1. wurtzite AlN in P63mc, Ge on Al's site next to Mg on Al's site, charge +1, spin 1/2, about Cs symmetry, nucleus: N with 4 Al at 1.89 to 1.90 Å, 2.9 Å from the atom with the most spin, mean of 2 alike: PBEsol on HSE06 geometries isotropic ¹⁴N hyperfine coupling a 1.38 MHz, axial ¹⁴N hyperfine coupling b (A∥ = a + 2b) 3.06 MHz, quadrupole coupling eQVzz/h of ¹⁴N 0.36 MHz, net spin on the atom (in its Voronoi cell) 0.059 electrons